Simulation summary

r²SCAN-D4//ωB97X-D3(BJ) predicts that the gas-phase ion-pair formation e⁻ + SnH2(NMe2) → SnH2⁻ + NMe2⁺ (rearranged) + e⁻ (remark: not checked against measurements) has a thermodynamic threshold energy at 0 K of 6.27 eV.
LC-ωPBE-D3(BJ)/SMD//B3LYP-D4 with no outer waters predicts that the aqueous conversion of [Fe(C3H3O4)(H2O)5]⁺ (octahedral, quintet, ligand bound by 1 carboxyl O, protonated at carboxyl O) to [Fe(C3H3O4)(H2O)3]⁺ (trigonal bipyramidal, quintet, ligand bound by 2 carboxyl O, protonated at carboxyl O) (balanced by liquid water; ligand, in any protonation state: malonate) (remark: not checked against measurements) has a standard Gibbs energy change (ΔG°, 25 °C) of 0.0 kJ/mol.
RPBE//rev-vdW-DF2 gives atomic chlorine on the aluminum/cobalt-terminated CoAl(110) surface precovered with phosphorus at 5.5 atoms/nm² (slab cell with a surface area of 0.91 nm²) (remark: the same calculation in rev-vdW-DF2 missed its lab check on clean surfaces; may include the slab's own magnetism) an adsorption energy ΔE_ads (exothermic negative) of -2.19 eV and a change in E_ads with respect to the pristine surface (positive = less strongly bound) of 1.04 eV.
TASK gives the N_O defect near the polar-face SiO2/4H-SiC interface (in a-SiO2 0.9 Å from interface 1, the Si-face 4H-SiC(0001)/a-SiO2 interface, site bound to 2 Si) (remark: one site in one model; its rebonding leaves an atom further out short of a bond; the same calculation in HSE06 missed its lab check) a U_eff = E(q+1) + E(q−1) − 2E(q) at q = 0 of 1.33 eV.
DFT (r2SCAN) predicts that an O atom (bonded to 3 In and 1 Zn; 2.82 Å from the defect) at an O vacancy (charge 0; the missing O was bonded to 3 In and 1 Zn; nearest metals In at 1.7 Å, Zn at 1.8 Å, In at 2.1 Å, In at 2.6 Å and Zn at 3.5 Å) in amorphous In-Ga-Zn oxide (In:Ga:Zn = 2:1:2) (remark: not checked against measurements; a learned potential made the glass; with the core hole its sign may differ) has an initial-state O 1s core-level shift (CLS) from the mean O binding energy in the defect-free film of 0.11 eV and an O 1s binding energy shift in the initial-state approximation, relative to the same atom without the defect of 0.46 eV.
DFT (r2SCAN) predicts that an In atom (bonded to 5 O and 1 H; to 5 O without the defect; 2.28 Å from the defect) at interstitial H (charge -1; as H on metal; nearest metals In at 1.9 Å, In at 2.0 Å, In at 2.3 Å, Ga at 3.2 Å and In at 3.3 Å) in a-InGaO (In:Ga = 2:1) (remark: such values missed their lab check, which had only other elements; a learned potential made the glass; usually not the lowest form at this charge) has an indium-115 quadrupolar coupling C_Q of 341 MHz and an asymmetry parameter of the nuclear quadrupole interaction of 0.81.
DD-PBE0 on HSE06 geometries predicts that a Sn substitutional on P in zinc-blende gallium monophosphide (charge 0, spin 1/2, about C1 symmetry, nucleus: P with 4 Ga at 2.36 to 2.38 Å, 3.82 Å from the atom with the most spin) has a net unpaired spin inside the atomic Voronoi polyhedron of 0.053 electrons.
r²SCAN-D4//ωB97X-D3(BJ) predicts that hmds⁻ formation by dissociative electron attachment to gas-phase SeH(hmds), with neutral SeH as co-fragment (hmds: bis(trimethylsilyl)amido) (remark: not checked against measurements) has a thermodynamic threshold energy at 0 K of -0.11 eV.